The reaction O-H* + ZrCp(NMe2)3 → O-Zr(C5H5)(NMe2)2* + HNMe2 (ZrCp(NMe2)3 = (cyclopentadienyl)tris(dimethylamido)zirconium) at a full inhibitor layer of aniline (bound by aniline + OH* → C6H6N* + H2O; 4.2 per nm²) on amorphous HfO2 with 6.7×10¹⁴ OH/cm² (1.19 nm² supercell) was studied in rev-vdW-DF2//r2SCAN+rVV10 (remark: not checked against measurements; a surface atom is drawn up, over an unknown barrier; one patch of a glass that a learned potential made), where its reaction energy from the separated reactants to the adsorbed products equals 1.23 eV and its overall reaction energy, separated reactants to separated products equals 0.79 eV.
Within HSE06-D3(BJ)//r2SCAN+rVV10, the reaction MoOCl4 → MoOCl4* (with its Mo=O added across a bond of the surface's Si, which opens) on α-cristobalite SiO2(101) surface with 4.9 Cl atoms per nm² (1.63 nm² supercell) (remark: not checked against measurements) is found to have a reaction energy from the separated reactants to the adsorbed products of 1.55 eV.
The reaction N-H* + MoCl5 → N-MoCl4* + HCl on Si(100)-(2×1), with one NH2 and one H on each dimer, and every NH2 on the same side of the row (1.18 nm² cell) was studied in rev-vdW-DF2//r2SCAN+rVV10 (remark: not checked against measurements; other bonds change too), where its overall reaction energy, separated reactants to separated products equals -0.53 eV.
Within rev-vdW-DF2//r2SCAN+rVV10, the reaction RuO4 → RuO3* + O* at a full inhibitor layer of 1-hexyne (bound by BuCCH → C6H9* + ½ H2; 5.6 per nm²) on TiN (100), bare (1.78 nm² supercell) (remark: not checked against measurements; a surface atom is drawn up, over an unknown barrier; other bonds change too; the inhibitors move aside, over an unknown barrier) is found to have a reaction energy from the separated reactants to the adsorbed products of -5.15 eV.
Within rev-vdW-DF2//r2SCAN+rVV10, the reaction InCp → C5H4In* + H* (by C-H scission; InCp = (cyclopentadienyl)indium) at a full inhibitor layer of butanethiol (bound by BuSH → C4H9S* + ½ H2; 5.9 per nm²), less one molecule per cell, on bare Mo(110) surface (1.54 nm² supercell) (remark: not checked against measurements) is found to have a reaction energy from the separated reactants to the adsorbed products of -0.90 eV.
Within rev-vdW-DF2//r2SCAN+rVV10, the reaction O-H* + Ru(EtCp)2 → O-Ru(EtCp)* + EtCpH (Ru(EtCp)2 = bis(ethylcyclopentadienyl)ruthenium) at a full inhibitor layer of (dimethylamino)trimethylsilane (bound by SiMe3(NMe2) + H* → SiC3H9* + C2H7N; 2.7 per nm²), less one molecule per cell, on amorphous MoO3 with 4.1 OH/nm² (model of the native oxide on Mo) (1.46 nm² supercell) (remark: not checked against measurements; one patch of a glass that a learned potential made) is found to have a reaction energy from the separated reactants to the adsorbed products of 0.00 eV and an overall reaction energy, separated reactants to separated products of 1.47 eV.
The reaction Ru(dmbd)(CO)3 → Ru(CO)3* + dmbd* (Ru(dmbd)(CO)3 = tricarbonyl(2,3-dimethylbutadiene)ruthenium) on H-covered Ru(0001) (1 ML, fcc sites) (1.01 nm² supercell) was studied in r2SCAN+rVV10 (remark: not checked against measurements), where its reaction energy from the separated reactants to the adsorbed products equals -0.73 eV.
Within rev-vdW-DF2//r2SCAN+rVV10, the reaction HfCl4 → HfCl3* + Cl* at a full inhibitor layer of octylphosphonic acid (bound by OctPO3H2 → PC8H18O3* + ½ H2; 5.4 per nm²), less one molecule per cell, on bare Cu(111) surface (1.48 nm² supercell) (remark: not checked against measurements; the inhibitors move aside, over an unknown barrier; the reference layer relaxed to a lower form) is found to have a reaction energy from the separated reactants to the adsorbed products of -0.64 eV.
The reaction Ru(PhEt)* + H2 → RuH(PhEt·H)* on amorphous Si3N4 with 4.3 NH2 and 4.3 NH per nm², carrying the product of Ru(PhEt)(Et-chd) → Ru(PhEt)* + Et-chd (1.16 nm² cell) was studied in optB88-vdW//r2SCAN+rVV10 (remark: not checked against measurements; its edge-sharing tetrahedra may be unusually reactive; one patch of a glass that a learned potential made; the path runs on past a lower product; the precursor's own reaction is doubtful; the reference surface relaxed to a lower form; the slab has a lower form; the surface rearranged as it relaxed), where its reaction energy from the separated reactants to the adsorbed products equals -0.91 eV.
Within optB88-vdW//r2SCAN+rVV10, the reaction Mo(CO)6 → Mo(CO)5* + CO* at a full inhibitor layer of (dimethylamino)dimethyl(octyl)silane (bound by SiMe2(nOct)(NMe2) → SiC11H26N* + CH3*; 1.3 per nm²) on bare W(110) surface (1.48 nm² supercell) (remark: not checked against measurements; the inhibitors move aside, over an unknown barrier) is found to have a reaction energy from the separated reactants to the adsorbed products of -2.86 eV.
The reaction Hf(MeCp)2Me(OMe) → Hf(MeCp)2Me* + OMe* (Hf(MeCp)2Me(OMe) = methoxo(methyl)bis(methylcyclopentadienyl)hafnium) on NiAl (110), bare (0.92 nm² supercell) was studied in optB88-vdW//r2SCAN+rVV10 (remark: not checked against measurements), where its energy change from isolated reactants to adsorbed products, surface annealed equals -0.50 eV.
The reaction Ru(acac)2(CO)2 → Ru(acac)(CO)2* + acac* (Ru(acac)2(CO)2 = bis(acetylacetonato)dicarbonylruthenium) on hydroxylated monoclinic ZrO2(-111) with 4.5 bridging OH nm⁻² (1.33 nm² supercell) was studied in ωB97M-V//r2SCAN+rVV10 (remark: not checked against measurements), where its energy change from isolated reactants to adsorbed products, surface annealed equals -2.42 eV.
Within optB88-vdW//r2SCAN+rVV10, the reaction O-H* + Ru(tmm)(CO)3 → O-Ru(CO)3(tmm·H)* (Ru(tmm)(CO)3 = tricarbonyl(trimethylenemethane)ruthenium) at a full inhibitor layer of aniline (bound by aniline + OH* → C6H6N* + H2O; 4.3 per nm²), less one molecule per cell, on amorphous InGaZnO4 with 6.9 OH per nm² (1.16 nm² cell) (remark: not checked against measurements; one patch of a glass that a learned potential made; other bonds change too; the slab has a lower form) is found to have a reaction energy from the separated reactants to the adsorbed products of 0.16 eV.
The reaction Mo(C6H6)2 → C12H11Mo* + H* (by C-H scission, on the surface's metal atoms) on bare cubic-phase TaN(100) with a distortion (1.54 nm² supercell) was studied in rev-vdW-DF2//r2SCAN+rVV10 (remark: not checked against measurements; a structure isn't fully relaxed; its electronic state is in doubt; the ideal slab's distortion is peculiar to this cell), where its energy change from isolated reactants to adsorbed products, surface annealed equals -2.55 eV.